DFT results

HSE06 run on tetragonal In₂SeS₂ [No. 109] finished: theoretical direct band gap = 2.70 eV
HSE06 run on triclinic Pr₂SiO₄CN₂ [No. 2] (remark: 4f levels left out) finished: theoretical direct band gap = 5.16 eV